Formula	Space group	System	Method	Remark	Result
ZrNbV4	Cm	-	PET-OMAD-S (machine-learned potential)	-	volume per atom 15.3 Å³/atom
Sr3Mg2Li2As4	P-3m1	-	r²SCAN+rVV10	-	volume per atom 24.1 Å³/atom
ZnRhSi2	P4/nmm	+1.5% uniaxial strain along [010]	r2SCAN	-	c-axis lattice parameter 9.139 angstrom; density 6.387 g/cm^3; mean nearest-neighbor separation 2.442 angstrom; smallest first-neighbour distance of rhodium 2.385 angstrom; d_max from Rh to its first coordination shell 2.709 angstrom; ⟨ε_⊥⟩ -0.491 %
Ti5C6	Cmmm	on the lattice of Ti5B6	PBEsol	-	average DOS within approximately ±0.4 eV of the Fermi level 0.386 states/eV per atom
Ba2Ni2Sn	C2/c	-	r²SCAN+rVV10	-	average DOS within approximately ±0.2 eV of the Fermi level 0.774 states/eV per atom
Mg2NiLi	Fm-3m	-	r²SCAN-L	-	average DOS within approximately ±0.2 eV of the Fermi level 0.478 states/eV per atom; average band velocity magnitude at E_F 6.548 10⁵ m/s
HfSnS2Se2	P-3m1	-	mTASK	-	electron band mass 0.49 m_0
MgS	P3m1	-	WC	-	calculated direct gap E_g,dir 3.275 eV
Ta3Ni4	I4/mmm	+1.6% biaxial strain in the (110) plane	OFR2	-	average DOS within approximately ±0.2 eV of the Fermi level 0.503 states/eV per atom
TaNiB	Cmcm	at 8 GPa	r2SCAN	-	average DOS within approximately ±0.2 eV of the Fermi level 0.316 states/eV per atom
Zn3InBiSe6	R3	on the lattice of Zn3TlInSe6	PBEsol	doubtful	electron band mass 0.18 m_0
BaAgCuSe2	Cmme	-	LDA	-	direction-averaged hole mass m_h (harmonic mean) 0.502 m_0